## otherwise clean Si(001)-(2×1) surface, band of the twist of SiH2 bonded to two Si (mixed with the motion of the slab's own bonds; one mode per cell) at the reacting site before the step SiH2* → Si* + H2(g) (bridging the two atoms of one dimer (Si and Si)), slab model with a cell area of 2.4 nm²
DFT (PBEsol) results
harmonic wavenumber: 524 cm-1

## low-cristobalite SiO<sub>2</sub>(101) (single-silanol coverage: 4.9 nm⁻²), band of the rock of CH3 bonded to Si (the higher in wavenumber of 2 such; 2 modes per cell) at the reacting site after the step O-H* + SiMe2(NMe2)2 → O-SiMe2(NMe2)* + HNMe2, slab model with a cell area of 1.6 nm²
DFT (PBEsol) results
remark: such values missed their lab check in r2SCAN+rVV10; the product may have lower forms
harmonic wavenumber (intensity-weighted mean): 814 cm-1